Calculated properties

Task: estimate the r2SCAN meta-GGA result for ordered InSe₀.₇₅S₀.₂₅ (space group R3m).
Answer: calculated band gap 0.91 eV

Task: estimate the DFT-LDA result for ZrMo2SiC4 (space group P3m1) (+1% biaxial strain in the (10-10) plane).
Answer: calculated band gap 0.00 eV

Task: estimate the HSE06 hybrid DFT result for hcp Al (space group P63/mmc) (-1.6% uniaxial strain along [0001]).
Answer: calculated band gap 0.00 eV
Experimentally, unstrained Al (phase not stated) has a band gap of 0 eV (a metal, no gap).

Task: estimate the r2SCAN meta-GGA result for LaAgGa₂Al (space group I-4m2).
Answer: calculated band gap 0.00 eV

Q: What does revTPSS give for Sn3Ge2C (space group I-4m2) (+2% uniaxial strain along [001])?
A: The calculated band gap is 0.00 eV.

Task: estimate the r2SCAN meta-GGA result for MoCo₂ (space group Cmcm) (under an applied pressure of 15 GPa).
Answer: calculated band gap 0.00 eV

Task: estimate the rVV10 result for Hg₃Se₂Te (space group P3m1).
Answer: calculated band gap 0.00 eV

Q: What does DFT (PBEsol) give for ordered Ba₀.₅Ca₀.₅BiO₂I (space group Amm2) (+2% biaxial strain parallel to (001))?
A: The calculated band gap is 2.72 eV.

Task: estimate the HSE06 hybrid DFT result for ordered AgBiSe₀.₅Te₁.₅ (space group C2/m).
Answer: calculated band gap 0.46 eV

Q: What does HSE06 hybrid DFT give for titanite-type CaGe₂O₅ (space group C2/c)?
A: The calculated band gap is 4.61 eV.

Q: What does optB88-vdW give for Lu2ScF9 (space group R-3)?
A: The calculated band gap is 5.51 eV.

Q: What does r2SCAN meta-GGA give for Na₂GeMoN₄ (space group I-4) ([001] axis strained uniaxially by +1.6%)?
A: The calculated band gap is 2.04 eV.